Simulation summary

According to DFT-r2SCAN, nitrogen on the oxygen site near the interface of a-Al$_{2}$O$_{3}$ on a-InGaZnO$_{4}$ (2.7 Å from interface 1 on the amorphous Al$_{2}$O$_{3}$ side) (remark: one site in one model; one charge is only metastable; includes a wider rearrangement of the stack; an unsure charge correction; its depth differs with its charge; the same calculation in HSE06 missed its lab check) has a transition level above valence band of amorphous InGaZnO4 (+4/+3) of 1.63 eV.
According to DFT-HSE06, N on O's site near the interface of amorphous SiO2 on amorphous InGaZnO4 (6.3 Å into the amorphous InGaZnO4 from interface 2) (remark: one site in one model; a metastable level; the glass itself may hold the carrier; includes a wider rearrangement of the stack; an unsure charge correction; its depth differs with its charge; this method missed its lab check) has a transition level above valence band of amorphous InGaZnO4 (+5/+4) of 1.83 eV and a transition level above valence band of amorphous InGaZnO4 (+4/+3) of 1.82 eV.